Calculated properties

Li₂TaNbO₆ in Fm-3m, under an applied pressure of 10 GPa by r2SCAN (remark: doubtful) => me* 0.41 m0
Ba₂TiSnO₆ in Pmm2 by PBE => me* 0.35 m0
RbKCa₂F₆ in Fm-3m, +2% strain applied along the [001] axis by WC => me* 0.53 m0
MgZnO₂ in Pm, +2% (010) biaxial strain by AM05 => me* 0.26 m0
SrCaH₄ in Pmn2₁ by PBE => me* 0.89 m0
cubic perovskite YAlO₃ by PBE => me* 0.46 m0
Mg₂TiGeO₆ in R3, -0.8% (10-10) biaxial strain by PBE+U => me* 1.39 m0
cubic perovskite CaHfO₃ by r2SCAN => me* 0.52 m0
KLaTi₂O₆ in Fm-3m by PBEsol => me* 0.54 m0
TeF₄ in P2₁2₁2₁ by PBE+D3(BJ) => me* 1.26 m0
Na₂AlInSi₄O₁₂ in C2, +1.2% (001) biaxial strain by PBE => me* 0.45 m0
Sn₄S₅Se₃ in Cm, -1.6% strain applied along the [100] axis by PBEsol => me* 0.37 m0
orthorhombic SrSnO3 in Pnma by revPBE+D3(BJ) => me* 0.40 m0
PbHg₃S₄ in R3m by PBE => me* 0.13 m0
YAlN₂ in P4/mmm by PBE => me* 0.07 m0
LiYF₄ in R-3m by WC => me* 0.61 m0
Sn2SiGeO8 in Pmmm by PBEsol => me* 0.22 m0
SnGe3TeSe3 in Pm by LDA => me* 0.21 m0
HgZn₃Se₂Te₂ in Pmm2, +1% strain applied along the [100] axis by PBEsol+D3(BJ) => me* 0.04 m0
Ca₂TiSnO₆ in Amm2 by PBE => me* 1.12 m0
La₂ScInO₆ in Fm-3m by PBEsol => me* 0.70 m0
Y₅InN₆ in C2/m by PBE => me* 0.26 m0
Mg3Zn5Te8 in Pm by PBE => me* 0.12 m0
ScAlN₂ in P4/mmm by SCAN => me* 0.28 m0
InAgHf2O6 in I-42m by r2SCAN => me* 0.32 m0
ScInN2 in C2/m, +4.5% biaxial strain in the (001) plane by r2SCAN => me* 0.17 m0
SrTiN₂ in P4/nmm, under an applied pressure of 5 GPa by r2SCAN (remark: doubtful) => me* 0.27 m0
Cs₂AuCuO₂ in C2/m by r2SCAN => me* 1.02 m0
HfZr3O8 in P-4m2, +0.8% biaxial strain in the (001) plane by PW91 => me* 0.85 m0
SiPH₆F, 2D sheet by TPSS => me* 1.21 m0
tetragonal BaTiO₃, +1.6% strain applied along the [001] axis by PBEsol (remark: doubtful) => me* 0.65 m0 [experimental value: BaTiO3 (P4mm): electron mass 6.5 m_e (n-type)]
Al₂SeS, 2D sheet by r2SCAN => me* 0.53 m0